Computed values

PBE+U predicts that triclinic nickel(II) metavanadate (P-1, No. 2) has a largest single-site spin moment (m_max) of 1.780 μ_B.

MACE-MPA-0 (machine-learned potential) gives hexagonal neodymium gallium germanide (NdGaGe) (P-6m2, No. 187) (remark: not the ground state) a cell volume per atom of 22.2 Å^3/atom.